interstitial O at the (110) twin boundary in MnP-type NiSi, one solute atom per 0.68 nm² by r²SCAN (remark: not checked against measurements) => segregation energy from its most stable form, which pushes one Ni off its site into an interstice, in bulk NiSi (negative if bound) (most stable site) -0.76 eV